tetragonal Mo5Si3 (I4/mcm), Ge substituting for Si (next to 8 Mo and 2 Si), 1 in 18; r2SCAN; a 9.654 angstrom; c lattice constant 4.899 angstrom; average of the 10 shortest interatomic distances from the doping site 2.594 angstrom; relative change in mean atomic volume 0.363 %
Ti4Ni2O (#227); LDA; near-Fermi-level density of states (DOS, window half-width ≈ 0.4 eV) 1.107 states/eV per atom; maximum spin magnetic moment on a single atom 0.000 μ_B